Computed values

crystal	space group	method	result	experiment
tetragonal Pb<sub>5</sub>O<sub>4</sub>S	P4/nmm, tetragonal	HSE06	calculated minimum direct band gap 1.83 eV	-
Cs2AgMnCl6	Fm-3m	r2SCAN+U+rVV10	crystallographic density D<sub>x</sub> 4.05 g cm⁻³; ΔE vs. competing phases -2 meV per atom; density of states at the Fermi level 0.12 per eV per atom	-
La2CoNiZn2	Pmc21	PBE	crystallographic density D<sub>x</sub> 7.40 g cm⁻³; ΔE vs. competing phases 22 meV per atom; atomization energy per atom 3.69 eV per atom; density of states at the Fermi level 0.80 per eV per atom	-
rhombohedral Cu<sub>3</sub>VWO<sub>7</sub>	R3m, rhombohedral	PBE	crystallographic density D<sub>x</sub> 1.28 g cm⁻³; ΔE vs. competing phases 52 meV per atom; atomization energy per atom 5.34 eV per atom	-
rhombohedral Hf<sub>2</sub>Al<sub>3</sub>C<sub>4</sub>	R-3m, rhombohedral	r2SCAN	crystallographic density D<sub>x</sub> 7.64 g cm⁻³; ΔE vs. competing phases 16 meV per atom; atomization energy per atom 6.60 eV per atom; density of states at the Fermi level 0.09 per eV per atom	-
hexagonal MoN (molybdenum mononitride)	P-6m2, hexagonal	PBEsol	crystallographic density D<sub>x</sub> 9.25 g cm⁻³; density of states at the Fermi level 0.49 per eV per atom	MoN (hexagonal): density 9.18 g/cm³ (theoretical density)
orthorhombic K<sub>4</sub>PbO<sub>4</sub>	Cmcm, orthorhombic	r2SCAN	formation energy per atom -1.35 eV per atom	-
hexagonal bismuth orthophosphate	P3<sub>1</sub>21, trigonal	r2SCAN	formation energy per atom -2.08 eV per atom	BiPO4 (monoclinic, P21/c): formation enthalpy -1173 kJ/mol
monoclinic ThNbO<sub>4</sub>F	C2/c, monoclinic	r2SCAN	total magnetic moment per atom 0.00 μB/atom	-
monoclinic Rb<sub>2</sub>Ag<sub>2</sub>SnTe<sub>4</sub>	P2/c, monoclinic	HSE06	calculated minimum direct band gap 1.42 eV	-
tetragonal Fe<sub>4</sub>Co<sub>3</sub>O<sub>2</sub>	I4/mmm, tetragonal	PBE	total magnetic moment per atom 2.06 μB/atom	-
tetragonal Rb<sub>2</sub>BaBr<sub>4</sub>	I-42d, tetragonal	PBE	calculated band-gap energy 4.22 eV	-